compound	space group	system	method	remark	substitution energy [eV]
MgHfSi2O7	C2	Cu atom occupying a Mg lattice site (CuMg), 1 out of 4	r²SCAN	doubtful: it includes the strain energy of another functional's geometry	5.27
TaWSe4 (tantalum tungsten selenide)	P-6m2	Nb atom occupying a W lattice site (NbW), 1 out of 4	LDA	doubtful: it includes the strain energy of another functional's geometry	-1.15
InBr (indium bromide)	Cmcm	Cd atom occupying an In lattice site (CdIn), 1 out of 12	MACE-MPA-0 (machine-learned potential)	-	0.67
fluorite-type NbH2	Fm-3m	F substituting for H, 1 in 16	LDA	doubtful: it includes the strain energy of another functional's geometry	-1.43
Hf2SiAs3	P-4m2	P atom occupying an As lattice site (PAs) (8-fold site), 1 out of 12	PET-OMAD-S (machine-learned potential)	-	-0.43
Li-Zn compound Li3Zn	Fm-3m	Bi atom occupying a Zn lattice site (BiZn), 1 out of 8	PBE+D3(BJ)	doubtful: it includes the strain energy of another functional's geometry	-1.65
In2CTe	R3m	Bi atom occupying a Te lattice site (BiTe), 1 out of 7	GGA-PBEsol	-	1.14
KCaCO3F	P-6m2	Ba atom occupying a K lattice site (BaK), 1 out of 4	MACE-MPA-0 (machine-learned potential)	-	-2.05
PtAuZn2Ge2	R3m	Si substituting for Ge (next to 1 Au, 3 Pt and 6 Zn), 1 in 8	GGA-PBE	doubtful: it includes the strain energy of another functional's geometry	-0.05
hexagonal graphite (C)	-	substitutional N dopant (NC) (site 1 of 2), 1 out of 36	PET-OMat-S (machine-learned potential)	doubtful: it includes the strain energy of another functional's geometry	0.25
LiBC	P63/mmc	Ag substituting for Li, 1 in 18	PET-OMAD-S (machine-learned potential)	-	2.92
Ga3As2Bi	P1	Zn substituting for Ga (site 5 of 6), 1 in 12	GGA-PBE	doubtful	0.20
Cu2HfP2 (copper hafnium phosphide)	P-3m1	O atom occupying a P lattice site (OP), 1 out of 12	SCAN	doubtful: it includes the strain energy of another functional's geometry	-1.26
Ir-Cu-Al compound IrCuAl2	Cmme	Cd atom occupying an Al lattice site (CdAl) (12-fold site), biaxially strained by +1.2% in the ordered crystal's own (010) plane, 1 out of 16	GGA-PBE	doubtful: it includes the strain energy of another functional's geometry	1.80
La2Bi	I4/mmm	Hf substituting for La (5-fold site), 1 in 20	GGA-PBE	-	2.20
Ga5AlP5As	Pm	Zn atom occupying a Ga lattice site (ZnGa) (site 1 of 5), 1 out of 10	PBE+D3(BJ)	doubtful: it includes the strain energy of another functional's geometry	0.95
Ge5Si3	Cm	P substituting for Ge (site 3 of 5), 1 in 20	GGA-PBE	doubtful	0.18
ordered Al0.25Ga0.75P	P-42m	Ge atom occupying a P lattice site (GeP), +2.4% biaxial strain in the (001) plane, 1/16 doping	PET-OMAD-S (machine-learned potential)	-	1.56
Pd	Fm-3m	Ag substituting for Pd, 1 in 27	GGA-PBE	-	-0.04
Zn-Al compound ZnAl2	P-3m1	Si atom occupying an Al lattice site (SiAl) (next to 12 Al), 1 out of 16	LDA	doubtful: it includes the strain energy of another functional's geometry	0.26
ordered Sn0.875Ge0.125	P-43m	P atom occupying a Ge lattice site (PGe), 1 out of 4	PET-MAD-S 1.6 (machine-learned potential)	-	0.24
Hf2Si3C5	Cm	Ta substituting for Hf (site 1 of 2), 1 in 6	r²SCAN	doubtful	0.69
Cd2HgSTe2	P3m1	As substituting for Te (next to 1 Cd and 3 Hg), 1 in 8	LDA	doubtful: it includes the strain energy of another functional's geometry	0.77
WRuSi	P31m	As substituting for Si (3-fold site), 1 in 9	GGA-PBE	doubtful: it includes the strain energy of another functional's geometry	1.05